M-YTaO4 by SevenNet-0+D3(BJ) (machine-learned potential) => ΔE relative to P21 -80.46 meV atom⁻¹